DFT results

Hg2GeSe4 (I-42m) by PET-OMAD-S (machine-learned potential) (remark: without LO-TO splitting) -> highest optical phonon frequency at Γ 269 1/cm
PtAu3Pd3Al (C2/c) by r2SCAN meta-GGA (remark: without LO-TO splitting) -> highest optical phonon frequency at Γ 232 1/cm
TiTa2Al2 (P4/mbm) by SevenNet-l3i5 (machine-learned potential) (remark: without LO-TO splitting) -> highest optical phonon frequency at Γ 470 1/cm
BaCaP (P4/nmm) by r2SCAN meta-GGA (remark: without LO-TO splitting) -> highest optical phonon frequency at Γ 242 1/cm
Zr3Ti2VCu2 (C2) by PET-OMat-S (machine-learned potential) (remark: without LO-TO splitting) -> highest optical phonon frequency at Γ 262 1/cm
LaZrSbO6 (P312) by SevenNet-l3i5 (machine-learned potential) (remark: without LO-TO splitting) -> highest optical phonon frequency at Γ 620 1/cm
NaBeSb (P4/nmm) by GGA-PBEsol (remark: without LO-TO splitting) -> highest optical phonon frequency at Γ 468 1/cm
TaWS5 (C2/c) by PET-OMAD-S (machine-learned potential) (remark: without LO-TO splitting) -> highest optical phonon frequency at Γ 507 1/cm
Ni4Zn3 (I4/mmm) by r2SCAN meta-GGA (remark: without LO-TO splitting) -> highest optical phonon frequency at Γ 280 1/cm
NaTlHg2Sb2 (P-3m1) by GGA-PBEsol (remark: without LO-TO splitting) -> highest optical phonon frequency at Γ 137 1/cm
BeHg6Te7 (R3) by PET-OMAD-S (machine-learned potential) (remark: without LO-TO splitting) -> highest optical phonon frequency at Γ 408 1/cm
Hf5Ga2N3 (R-3m) by PET-MAD-S 1.6 (machine-learned potential) (remark: without LO-TO splitting) -> highest optical phonon frequency at Γ 531 1/cm
Zn5CdS2Se4 (P1) by Stillinger-Weber (force field) (remark: without LO-TO splitting) -> highest optical phonon frequency at Γ 436 1/cm
Pb3Se4 (C2/m) by PET-OMAD-S (machine-learned potential) (remark: without LO-TO splitting) -> highest optical phonon frequency at Γ 147 1/cm
LaPtGa2 (Cmmm) by PET-OMat-S (machine-learned potential) (remark: without LO-TO splitting) -> highest optical phonon frequency at Γ 216 1/cm
Cu8Ga (I4/mmm) by GFN1-xTB (tight binding) (remark: without LO-TO splitting) -> highest optical phonon frequency at Γ 147 1/cm
MgTa3Fe8 (R3m) by MACE-MPA-0 (machine-learned potential) (remark: without LO-TO splitting) -> highest optical phonon frequency at Γ 306 1/cm
HgZn4SSe4 (I-4m2) by Stillinger-Weber (force field) (remark: without LO-TO splitting) -> highest optical phonon frequency at Γ 428 1/cm
Ti3MoCo4 (R-3m) by EAM (force field) (remark: without LO-TO splitting) -> highest optical phonon frequency at Γ 279 1/cm
Cs2SnBr4I2 (I4/mmm) by PET-MAD-S 1.6+D3(BJ) (machine-learned potential) (remark: without LO-TO splitting) -> highest optical phonon frequency at Γ 201 1/cm
LaHgSbS (R-3m) by MACE-MPA-0 (machine-learned potential) (remark: without LO-TO splitting) -> highest optical phonon frequency at Γ 215 1/cm
CdZnS2 (P-4m2), +1.6% biaxial strain in the (110) plane, other dimensions held by GGA-PBEsol (remark: without LO-TO splitting) -> highest optical phonon frequency at Γ 303 1/cm
NaLaIn2Cl6 (R3) by GGA-PBEsol (remark: without LO-TO splitting) -> highest optical phonon frequency at Γ 252 1/cm
GdPd2In3 (P6/mmm) by HSE06 hybrid DFT (remark: without LO-TO splitting) -> highest optical phonon frequency at Γ 240 1/cm